Simulation summary

r2SCAN on r2SCAN+rVV10 geometries run on 2H polytype of WS₂ (P63/mmc) with vanadium replacing 12.5% of the tungsten (2.3×10²¹ dopant atoms per cm³), ordered uncharged dopants in a bulk layered crystal, r2SCAN+rVV10-optimized lattice of the undoped material, spin-orbit effects ignored (remark: not checked against measurements) finished: mean energy of the minority-spin V d level in the valence band (above the valence band edge) = -0.530 eV, bottom of the minority-spin V d level in the valence band (above the valence band edge) = -0.700 eV, top of the minority-spin V d level in the valence band (above the valence band edge) = 0.020 eV, filling of the minority-spin V d level in the valence band = 42 %, share on V of the minority-spin V d level in the valence band = 31 %
scalar-relativistic CCSD(T) run on xenon–lead neutral-atom pair in isolation, lowest state found, referenced to the free atoms (remark: not checked against measurements; lacks spin-orbit coupling, which matters here) finished: pair potential V(r) at r = 2 Å = 10.45 eV, pair potential V(r) at r = 2.2 Å = 5.240 eV, pair potential V(r) at r = 2.4 Å = 2.538 eV, pair potential V(r) at r = 2.6 Å = 1.147 eV, pair potential V(r) at r = 2.8 Å = 0.450 eV, pair potential V(r) at r = 3 Å = 0.117 eV
HSE06-D3(BJ)//r2SCAN+rVV10 run on amorphous Si2N2O with 1.7 NH2, 3.4 OH and 3.4 NH per nm², reaction O-H* + MoOCl4 → O-MoOCl3* + HCl, 1.18 nm² cell (remark: r2SCAN+rVV10 missed its lab check on barriers; its edge-sharing tetrahedra may be unusually reactive; one patch of a glass that a learned potential made; the slab has a lower form) finished: activation barrier from the adsorbed state = 0.49 eV, saddle-point energy relative to the isolated reactants = -0.76 eV
r2SCAN+rVV10//rev-vdW-DF2 run on reaction Me-amd* → CH3NC(CH2)NCH3* + H* on Si-terminated CoSi2(111), Me-amd: N,N'-dimethylacetamidinate (remark: not checked against measurements) finished: reaction energy E_rxn, non-interacting separate adsorbates = 0.18 eV